Calculated properties

BaAl₃Ge₃ (space group Pm-3n); r²SCAN; electrons per atom (filled shells, Ba 5p) 6.0; band centre from the Fermi level (filled shells, Ba 5p) -14.71 eV; electrons per atom (filled shells, Al 3p) 2.0; band centre from the Fermi level (filled shells, Al 3p) -4.06 eV; electrons per atom (filled shells, Ge 4s) 1.3; band centre from the Fermi level (filled shells, Ge 4s) -8.69 eV
Sr₃Pt₈Sn (space group R3m); r²SCAN; electrons per atom (filled shells, Pt 5d) 9.1; band centre from the Fermi level (filled shells, Pt 5d) -3.18 eV; electrons per atom (filled shells, Sn 5s) 1.7; band centre from the Fermi level (filled shells, Sn 5s) -7.09 eV; electrons per atom (filled shells, Sn 5p) 2.5; band centre from the Fermi level (filled shells, Sn 5p) -3.89 eV
SrRh₂Zn₃ (space group P6/mmm); r²SCAN; electrons per atom (filled shells, Rh 4d) 8.9; band centre from the Fermi level (filled shells, Rh 4d) -1.86 eV; electrons per atom (filled shells, Zn 3d) 10; band centre from the Fermi level (filled shells, Zn 3d) -7.07 eV
C₁₈H₄₂N₄O₄ (space group P-1); r2SCAN+rVV10; electrons per atom (filled shells, N 2p) 4.2; band centre from the valence band top (filled shells, N 2p) -4.47 eV
BaLuCuFeO₅ (space group P4mm); r2SCAN+U; electrons per atom (filled shells, Ba 5p) 5.9; band centre from the valence band top (filled shells, Ba 5p) -11.42 eV; electrons per atom (filled shells, Lu 5d) 1.2; band centre from the valence band top (filled shells, Lu 5d) -3.65 eV; electrons per atom (filled shells, Lu 4f) 14; band centre from the valence band top (filled shells, Lu 4f) -2.78 eV
Ca₂Au₃Ga₄Al (space group P-4m2); r²SCAN; electrons per atom (filled shells, Au 5d) 9.6; band centre from the Fermi level (filled shells, Au 5d) -5.27 eV; electrons per atom (filled shells, Ga 4s) 1.3; band centre from the Fermi level (filled shells, Ga 4s) -6.52 eV; electrons per atom (filled shells, Ga 4p) 2.6; band centre from the Fermi level (filled shells, Ga 4p) -3.15 eV
YZr2Rh (space group Immm); r²SCAN; electrons per atom (filled shells, Y 4d) 2.1; band centre from the Fermi level (filled shells, Y 4d) -2.03 eV; electrons per atom (filled shells, Zr 4d) 3.0; band centre from the Fermi level (filled shells, Zr 4d) -1.77 eV; electrons per atom (filled shells, Rh 4d) 8.3; band centre from the Fermi level (filled shells, Rh 4d) -3.06 eV
SrCa3Cu2O6 (space group Cm); r2SCAN+U; electrons per atom (filled shells, Cu 3d) 9.3; band centre from the valence band top (filled shells, Cu 3d) -4.09 eV; electrons per atom (filled shells, O 2p) 5.3; band centre from the valence band top (filled shells, O 2p) -2.39 eV
MoSeS (space group P-6m2); r2SCAN+rVV10; electrons per atom (filled shells, Mo 4d) 5.2; band centre from the valence band top (filled shells, Mo 4d) -3.32 eV; electrons per atom (filled shells, Se 4p) 4.2; band centre from the valence band top (filled shells, Se 4p) -3.38 eV; electrons per atom (filled shells, S 3p) 4.3; band centre from the valence band top (filled shells, S 3p) -4.05 eV
ZrNi5Sb (space group P4/mmm); r²SCAN; electrons per atom (filled shells, Sb 5p) 3.7; band centre from the Fermi level (filled shells, Sb 5p) -4.41 eV
YPt₂Ga₃ (space group C2/m); r²SCAN; electrons per atom (filled shells, Ga 4p) 2.2; band centre from the Fermi level (filled shells, Ga 4p) -3.82 eV
Bi3Ru3O11 (space group Pn-3); r²SCAN; electrons per atom (filled shells, O 2p) 4.9; band centre from the Fermi level (filled shells, O 2p) -4.28 eV
PbSb₄S₇ (space group P2₁/m); r2SCAN+rVV10; electrons per atom (filled shells, S 3p) 4.6; band centre from the valence band top (filled shells, S 3p) -2.65 eV
MgCu4Zn8 (space group I4/mmm); r²SCAN; electrons per atom (filled shells, Cu 3d) 9.8; band centre from the Fermi level (filled shells, Cu 3d) -3.65 eV; electrons per atom (filled shells, Zn 3d) 10; band centre from the Fermi level (filled shells, Zn 3d) -7.85 eV
C10H12BrNO4 (space group P-1); r2SCAN+rVV10; electrons per atom (filled shells, C 2p) 2.8; band centre from the valence band top (filled shells, C 2p) -4.26 eV; electrons per atom (filled shells, H 1s) 0.7; band centre from the valence band top (filled shells, H 1s) -5.12 eV; electrons per atom (filled shells, O 2p) 4.4; band centre from the valence band top (filled shells, O 2p) -2.91 eV
TiV₆Fe₂ (space group C2/m); r²SCAN; electrons per atom (filled shells, Ti 3d) 3.0; band centre from the Fermi level (filled shells, Ti 3d) -1.84 eV; electrons per atom (filled shells, V 3d) 4.0; band centre from the Fermi level (filled shells, V 3d) -1.62 eV; electrons per atom (filled shells, Fe 3d) 6.9; band centre from the Fermi level (filled shells, Fe 3d) -2.22 eV